Computed values

According to DFT-r2SCAN, WFe2Ir (space group P4/mmm) has a field gradient Vzz (W) of 2.91 ×10²¹ V/m², a field gradient's asymmetry (W) of 0.00, a field gradient Vzz (Fe) of 3.25 ×10²¹ V/m² and a field gradient's asymmetry (Fe) of 0.44.

According to DFT-r2SCAN, IrNi (space group P4/nmm, No. 129) has a formation energy of 0.05 eV per atom.